second transition state in the aqueous cleavage of the Si-Si bond of Si(OH)3-SiH3 (a cluster model of silicon) by OH⁻, 6 further explicit waters, etchant at 1 mol/L, associative path; at this point: Si-Si breaks | B3LYP-D4/C-PCM | Si–Si distance to the leaving group: 2.906 angstrom | magnitude of the unstable-mode frequency: 161 1/cm
intermediate in the aqueous cleavage of the Si-Si bond of Si(SiH3)3-SiH3 (a cluster model of silicon) by OH⁻, 3 further explicit waters, etchant at 1 mol/L, direct path with no adduct; at this point: with the bond broken and a new group on the center | B3LYP-D4/C-PCM | Si–Si distance to the leaving group: 2.937 angstrom | d(Si–O) of the new bond: 1.752 angstrom | entering group–reaction centre–leaving group bond angle: 177 °
second transition state in the aqueous oxidation of the Si-Si bond of SiH3-SiH3 (a cluster model of silicon) by H2O2, 3 further explicit waters, etchant at 1 mol/L, multistep oxidation; at this point: Si-O forms, Si-Si breaks, O-O breaks and H transfer | B3LYP-D4/C-PCM | Si–Si distance to the leaving group: 2.440 angstrom | magnitude of the unstable-mode frequency: 553 1/cm
second transition state in the aqueous cleavage of the Si-Si bond of Si(OH)3-SiH3 (a cluster model of silicon) by water (helped by H3PO4), 3 further explicit waters, etchant at 1 mol/L, associative path; at this point: Si-Si breaks and 3 H transfers | B3LYP-D4/C-PCM | Si–Si distance to the leaving group: 3.210 angstrom | magnitude of the unstable-mode frequency: 118 1/cm
first intermediate in the aqueous cleavage of the Si-Si bond of SiH-Si across the dimer of a nine-atom cage cut from Si(100) and capped with H (a cluster model of silicon) by OH⁻, 3 further explicit waters, etchant at 1 mol/L, associative path; at this point: adduct | B3LYP-D4/C-PCM | Si–Si distance to the leaving group: 2.380 angstrom | d(Si–O) of the new bond: 1.853 angstrom | entering group–reaction centre–leaving group bond angle: 93 °
second intermediate in the aqueous cleavage of the Si-Si bond of SiH2-Si on an edge of a ten-atom cage cut from silicon and capped with H, as on a (100) face (a cluster model of silicon) by OH⁻, 3 further explicit waters, etchant at 1 mol/L, associative path; at this point: with the bond broken and a new group on the center | B3LYP-D4/C-PCM | Si–Si distance to the leaving group: 4.213 angstrom | d(Si–O) of the new bond: 1.669 angstrom | entering group–reaction centre–leaving group bond angle: 43 °
activated complex through which Si2H6 oxidatively adds to Pt(CH3)2(CO) in the gas phase to yield Pt(SiH3)2(CH3)2(CO), on the singlet surface | ωB97X-D3(BJ) | d(Si–Si) of the breaking bond: 2.40 angstrom | Mayer bond order of the breaking Si-Si bond: 0.84 | Pt-Si distance (shorter forming bond): 2.54 Å | Pt-Si Mayer bond order (shorter forming bond): 0.27 | Pt-Si distance (longer forming bond): 2.61 Å | Pt-Si Mayer bond order (longer forming bond): 0.36
the first intermediate in the aqueous cleavage of the Si-Si bond of Si(SiH3)2(OH)-SiH3 (a cluster model of silicon) by water, 6 further explicit waters, in pure water, associative path; at this point: adduct | B3LYP-D4/C-PCM | Si–Si distance to the leaving group: 2.501 angstrom
second transition state in the aqueous cleavage of the Si-Si bond of Si(OSiH3)2(SiH3)-SiH3 (a cluster model of silicon under its native oxide) by OH⁻, 3 further explicit waters, etchant at 1 mol/L, associative path; at this point: Si-Si breaks | B3LYP-D4/C-PCM | Si–Si distance to the leaving group: 3.008 angstrom | magnitude of the unstable-mode frequency: 73 1/cm
second transition state in the aqueous cleavage of the Si-Si bond of Si(SiH3)3-SiH3 (a cluster model of silicon) by HF2⁻, 3 further explicit waters, etchant at 1 mol/L, associative path; at this point: Si-Si breaks and H transfer | B3LYP-D4/C-PCM | Si–Si distance to the leaving group: 3.388 angstrom | magnitude of the unstable-mode frequency: 62 1/cm
second transition state in the aqueous cleavage of the Si-Si bond of Si(SiH3)2(OH)-SiH3 (a cluster model of silicon) by water (helped by ethylenediamine), 3 further explicit waters, etchant at 1 mol/L, associative path; at this point: Si-Si breaks and H transfer | B3LYP-D4/C-PCM | Si–Si distance to the leaving group: 2.612 angstrom | magnitude of the unstable-mode frequency: 916 1/cm
the second transition state in the aqueous cleavage of the Si-Si bond of Si(SiH3)(OH)2-SiH3 (a cluster model of silicon) by water (helped by H3PO4), 3 further explicit waters, etchant at 1 mol/L, direct path with no adduct; at this point: 3 H transfers | B3LYP-D4/C-PCM | Si–Si distance to the leaving group: 4.098 angstrom | magnitude of the unstable-mode frequency: 1022 1/cm
first transition state in the aqueous cleavage of the Si-Si bond of Si(OH)-Si at a corner of a ten-atom cage cut from silicon and capped with H, as on a (111) face (a cluster model of silicon) by HF2⁻, 3 further explicit waters, etchant at 1 mol/L, associative path; at this point: Si-F forms | B3LYP-D4/C-PCM | Si–Si distance to the leaving group: 2.348 angstrom | magnitude of the unstable-mode frequency: 111 1/cm | silicon–fluorine separation along the forming bond: 2.159 angstrom | attack angle relative to the bond to the leaving group: 85 °
second intermediate in the aqueous cleavage of the Si-Si bond of SiH(OSiH3)(SiH3)-SiH3 (a cluster model of silicon's native oxide) by F⁻, 3 further explicit waters, etchant at 1 mol/L, associative path; at this point: with the bond broken and a new group on the center | B3LYP-D4/C-PCM | Si–Si distance to the leaving group: 5.479 angstrom | d(Si–F) of the new bond: 1.650 angstrom | entering group–reaction centre–leaving group bond angle: 157 °
second transition state in the aqueous oxidation of the Si-Si bond of SiF3-SiH3 (a cluster model of silicon) by H2O2, 3 further explicit waters, etchant at 1 mol/L, multistep oxidation; at this point: H transfer | B3LYP-D4/C-PCM | Si–Si distance to the leaving group: 2.347 angstrom | magnitude of the unstable-mode frequency: 421 1/cm
SiH2(OH)–SiF3 molecule in water, before reaction begins at the bond denoted by the dash | B3LYP-D4/C-PCM | Si–Si distance to the leaving group: 2.350 angstrom
fourth transition state in the aqueous cleavage of the Si-Si bond of SiF-Si at a corner of a ten-atom cage cut from silicon and capped with H, as on a (111) face (a cluster model of silicon) by F⁻, 3 further explicit waters, etchant at 1 mol/L, associative path; at this point: H transfer | B3LYP-D4/C-PCM | Si–Si distance to the leaving group: 4.224 angstrom | magnitude of the unstable-mode frequency: 868 1/cm
second transition state in the aqueous cleavage of the Si-Si bond of SiH-Si under the dimer of a nine-atom cage cut from Si(100) and capped with H (a cluster model of silicon) by HF, 3 further explicit waters, etchant at 1 mol/L, direct path with no adduct; at this point: 2 H transfers | B3LYP-D4/C-PCM | Si–Si distance to the leaving group: 4.475 angstrom | magnitude of the unstable-mode frequency: 568 1/cm
the intermediate in the aqueous oxidation of the Si-Si bond of Si(SiH3)2(OH)-SiH3 (a cluster model of silicon) by HO2⁻, 4 further explicit waters, etchant at 1 mol/L, multistep oxidation; at this point: adduct | B3LYP-D4/C-PCM | Si–Si distance to the leaving group: 2.368 angstrom
third intermediate in the aqueous cleavage of the Si-Si bond of SiF-Si at a corner of a ten-atom cage cut from silicon and capped with H, as on a (111) face (a cluster model of silicon) by F⁻, 3 further explicit waters, etchant at 1 mol/L, associative path; at this point: with the bond broken and a new group on the center | B3LYP-D4/C-PCM | Si–Si distance to the leaving group: 4.301 angstrom | d(Si–O) of the new bond: 1.977 angstrom | entering group–reaction centre–leaving group bond angle: 45 °
the gas-phase silylation Si(CH3)4 + SiH4 → CH3Si(CH3)2SiH3 + CH4 | ωB97X-D3(BJ) | Si-Si distance (new bond in the first product): 2.33 Å | Si-Si Mayer bond order (new bond in the first product): 0.93 | q(Si) at the reaction center of product 1 (Hirshfeld): 0.29 e | d(H–C) of the new bond in the second product: 1.10 angstrom | BO_Mayer(H–C) of the new bond in product 2: 1.00
aqueous SiH(OH)-Si on an edge of a ten-atom cage cut from silicon and capped with H, as on a (100) face, before reaction begins at the bond denoted by the dash | B3LYP-D4/C-PCM | Si–Si distance to the leaving group: 2.351 angstrom
first transition state in the aqueous cleavage of the Si-Si bond of Si(SiH3)F2-SiH3 (a cluster model of silicon) by H3PO4, 3 further explicit waters, etchant at 1 mol/L, associative path; at this point: Si-O forms | B3LYP-D4/C-PCM (remark: the vibrations don't confirm a saddle) | Si–Si distance to the leaving group: 2.342 angstrom | silicon–oxygen separation along the forming bond: 2.141 angstrom | attack angle relative to the bond to the leaving group: 81 °
first intermediate in the aqueous cleavage of the Si-Si bond of SiH(SiH3)2-SiH3 (a cluster model of silicon) by water (helped by NH3), 3 further explicit waters, etchant at 1 mol/L, associative path; at this point: adduct | B3LYP-D4/C-PCM | Si–Si distance to the leaving group: 2.345 angstrom | d(Si–O) of the new bond: 1.883 angstrom | entering group–reaction centre–leaving group bond angle: 92 °
first transition state in the aqueous cleavage of the Si-Si bond of SiH2(OH)-SiH2CH3 (a cluster model of carbon-doped silicon) by HF, 3 further explicit waters, etchant at 1 mol/L, associative path; at this point: Si-F forms and 2 H transfers | B3LYP-D4/C-PCM | Si–Si distance to the leaving group: 2.355 angstrom | magnitude of the unstable-mode frequency: 555 1/cm | silicon–fluorine separation along the forming bond: 1.991 angstrom | attack angle relative to the bond to the leaving group: 83 °
first intermediate in the aqueous cleavage of the Si-Si bond of Si(OH)3-SiH3 (a cluster model of silicon) by F⁻, 6 further explicit waters, etchant at 1 mol/L, associative path; at this point: adduct | B3LYP-D4/C-PCM | Si–Si distance to the leaving group: 2.359 angstrom | d(Si–F) of the new bond: 1.793 angstrom | entering group–reaction centre–leaving group bond angle: 85 °
the first transition state in the aqueous cleavage of the Si-Si bond of Si(OH)3-SiH3 (a cluster model of silicon) by water, 3 further explicit waters, in pure water, associative path; at this point: Si-O forms | B3LYP-D4/C-PCM | Si–Si distance to the leaving group: 2.342 angstrom | magnitude of the unstable-mode frequency: 104 1/cm | silicon–oxygen separation along the forming bond: 2.246 angstrom | attack angle relative to the bond to the leaving group: 83 °
intermediate in the aqueous cleavage of the Si-Si bond of Si(OSiH3)(SiH3)(OH)-SiH3 (a cluster model of silicon with oxygen) by HF, 3 further explicit waters, etchant at 1 mol/L, associative path; at this point: adduct | B3LYP-D4/C-PCM | Si–Si distance to the leaving group: 2.361 angstrom | d(Si–F) of the new bond: 1.807 angstrom | entering group–reaction centre–leaving group bond angle: 86 °
the first transition state in the aqueous cleavage of the Si-Si bond of Si(OH)3-SiH2CH3 (a cluster model of carbon-doped silicon) by OH⁻, 3 further explicit waters, etchant at 1 mol/L, associative path; at this point: Si-O forms | B3LYP-D4/C-PCM | Si–Si distance to the leaving group: 2.336 angstrom | magnitude of the unstable-mode frequency: 140 1/cm | silicon–oxygen separation along the forming bond: 2.419 angstrom | attack angle relative to the bond to the leaving group: 78 °
first transition state in the aqueous oxidation of the Si-Si bond of Si(OH)-Si under the dimer of a nine-atom cage cut from Si(100) and capped with H (a cluster model of silicon) by H2O2, 3 further explicit waters, etchant at 1 mol/L, multistep oxidation; at this point: Si-O forms and H transfer | B3LYP-D4/C-PCM | Si–Si distance to the leaving group: 2.453 angstrom | magnitude of the unstable-mode frequency: 237 1/cm | silicon–oxygen separation along the forming bond: 2.019 angstrom | attack angle relative to the bond to the leaving group: 177 °
first transition state in the aqueous oxidation of the Si-Si bond of Si(SiH3)(PH2)(OH)-SiH3 (a cluster model of silicon with phosphorus) by peracetic acid, 3 further explicit waters, etchant at 1 mol/L, multistep oxidation; at this point: Si-O forms and H transfer | B3LYP-D4/C-PCM | Si–Si distance to the leaving group: 2.355 angstrom | magnitude of the unstable-mode frequency: 294 1/cm | silicon–oxygen separation along the forming bond: 2.208 angstrom | attack angle relative to the bond to the leaving group: 82 °
intermediate in the aqueous cleavage of the Si-Si bond of Si(SiH3)2(OH)-SiH3 (a cluster model of silicon) by HF, 3 further explicit waters, etchant at 1 mol/L, associative path; at this point: adduct | B3LYP-D4/C-PCM | Si–Si distance to the leaving group: 2.351 angstrom | d(Si–F) of the new bond: 1.847 angstrom | entering group–reaction centre–leaving group bond angle: 87 °